DFT results

r²SCAN predicts that the fluorite CoSi$_2$ Σ11 (113)[1$\bar{1}$0] symmetric tilt boundary with Al replacing Si (solute coverage of 1.07 nm⁻²) (remark: not checked against measurements) has a segregation energy from the same sort of site in bulk CoSi2 (negative if bound) (most stable site) of -0.64 eV.